Simulation summary

With SevenNet-l3i5+D3(BJ) (machine-learned potential), we obtain for ordered GaSe0.625S0.375 in No. 8 ((100) in-plane biaxial strain of -2.4%) a mean atomic volume of 22.6 Å³/atom.

With WC, we obtain for B1 LuS a density of states N(E) averaged over approximately E_F ± 0.2 eV of 0.427 states/eV per atom and an average Fermi velocity of 9.125 10⁵ m/s.

With PBE, we obtain for TaNbMn2Ru4 in R-3m a unit cell dimension a of 4.380 Å, a unit-cell edge length c of 21.46 Å, a calculated density of 11.01 g/cc, an average nearest-neighbour interatomic distance of 2.681 Å, a shortest bond length from Ru to its first coordination sphere of 2.680 Å and a largest Ru–ligand distance in the first coordination shell of 2.684 Å.

Calculations on Co3RuSi4 in R3 with LDA (remark: doubtful: it includes the strain energy of another functional's geometry) yield an E_form of -0.71 eV atom⁻¹.

With Stillinger-Weber (force field), we obtain for HgZnSSe in R3m (-2.4% uniaxial strain along [0001]) a strain energy per atom of 3.670 meV/atom and a uniaxial stress σ (positive in tension) of -2.045 GPa.

Calculations on the tungsten titanium oxide WTiO4 in No. 65 with LDA (remark: without LO-TO splitting) yield a maximum zone-center phonon frequency (no LO-TO splitting) of 712 cm^-1.

With r²SCAN, we obtain for the Nb-Cu-Al compound Nb2CuAl in No. 47 ((001) in-plane biaxial strain of +0.5%) a density of states N(E) averaged over approximately E_F ± 0.2 eV of 0.602 states/eV per atom, a strain energy per atom of 0.722 meV/atom and an average in-plane stress (tensile positive) of 1.353 GPa.

With rVV10, we obtain for MnSb2Se4 in No. 12 (magnetic ordering: ferromagnetic) an E_form of -0.27 eV atom⁻¹.